Simulation summary

Within HSE06 at r2SCAN's lattice, the P(In) defect in zinc-blende InP (#216) (charge state 0, C_3v symmetry) is found to have an average distance between the defect P atom and 3 neighboring P atoms (64-site supercell, single k-point) of 2.258 Å.